[rev-vdW-DF2] Ru(C6H6)(chd) adsorbed on Ru(0001) precovered with 1.3 C6H6 per nm², 1.59 nm² cell, chd: 1,3-cyclohexadiene: minimum bond length from adsorbed-species carbon to surface ruthenium = 2.28 Å, longest Ru-C bond length in the adsorbate = 2.31 Å, max. C-C bond length (adsorbate) = 1.54 Å